Computed values

According to LDA, Re3S5Se (P3m1) (remark: doubtful: it includes the strain energy of another functional's geometry) has an E_f of -0.38 eV per atom.
According to r2SCAN+D3(BJ), C10H8Cl2AgI2N2 (P-1, no. 2) has an E_f of -0.09 eV per atom.
According to PET-MAD-S 1.6 (machine-learned potential), Zr2C3 (Cmcm) has an E_f of -0.20 eV per atom.
According to PBEsol+D3(BJ), Sr3GeH2 (Cmcm, no. 63) (remark: doubtful: it includes the strain energy of another functional's geometry) has an E_f of -0.56 eV per atom.
According to r2SCAN, NbMnGaC (P-6m2, no. 187) (remark: doubtful: it includes the strain energy of another functional's geometry) has an E_f of -0.30 eV per atom.
At the LDA level, VAlO3 (P63/mmc) (remark: doubtful: it includes the strain energy of another functional's geometry) shows an E_f of -2.90 eV per atom.
At the HSE06 level, ScHf3Co8 (R3m, no. 160) (remark: doubtful: it includes the strain energy of another functional's geometry) shows an E_f of 0.23 eV per atom.
According to PBEsol, PbCu3O4 (Pc, no. 7) (remark: doubtful) has an E_f of -0.56 eV per atom.
At the SevenNet-l3i5 (machine-learned potential) level, Sr2TiPt4Ga3 (P-4m2, no. 115) shows an E_f of -0.86 eV per atom.
At the BEEF-vdW level, PbMg5S4Se2 (P3m1) shows an E_f of -1.28 eV per atom.
According to optPBE-vdW, LaAu2InO4 (C2/m, no. 12) has an E_f of -1.72 eV per atom.
At the PBEsol level, Au2SnTe3 (Cmc21, no. 36) shows an E_f of -0.02 eV per atom.
At the r2SCAN level, ordered CoGa0.75Al0.25 (R-3m, no. 166) shows an E_f of -0.27 eV per atom.
At the r2SCAN level, ZrFeNi6 (P4/mmm, no. 123) shows an E_f of -0.22 eV per atom.
At the AM05 level, BaPdAs (P-6m2, no. 187) shows an E_f of -0.97 eV per atom.
According to vdW-DF2, SnCd2STe2 (Imm2, no. 44) (remark: doubtful: it includes the strain energy of another functional's geometry) has an E_f of -0.29 eV per atom.
At the RPA@r2SCAN level, Pt2NiSi3 (R3m, no. 160) shows an E_f of -0.36 eV per atom.
At the LDA level, YPd2Bi (Pm-3m, no. 221) (remark: doubtful: it includes the strain energy of another functional's geometry) shows an E_f of -0.65 eV per atom.
According to r2SCAN+D3(BJ), carbon diselenide (CSe2) (P42/mnm, no. 136) has an E_f of 0.68 eV per atom.
According to PBEsol, NiMoF6 (R-3) has an E_f of -2.13 eV per atom.
According to r2SCAN, WC2 (R-3m, no. 166) has an E_f of 1.07 eV per atom.
According to r2SCAN, WIr2Co (I4/mmm) has an E_f of -0.24 eV per atom.
At the LDA level, tantalum arsenide (TaAs) (Cmcm, no. 63) (remark: doubtful: it includes the strain energy of another functional's geometry) shows an E_f of -0.53 eV per atom.
At the PBEsol level, ordered Mg0.25Cd0.75Po (P-43m, no. 215) shows an E_f of -0.27 eV per atom.